crystal  symmetry  system  functional  remark  highest Γ-point phonon frequency [cm^-1]
Mo1 S6 Ta1 W1  -  atomically thin sheet, biaxially strained in plane by +2.4%  r2SCAN  without LO-TO splitting  403
Cu2 La1  P6/mmm  -  PBE  without LO-TO splitting  177
CsCl-type ZrZn  -  -  PET-OMat-S (machine-learned potential)  without LO-TO splitting  172
As1 Br1 Mg2  R3m  -  vdW-DF-cx  without LO-TO splitting  333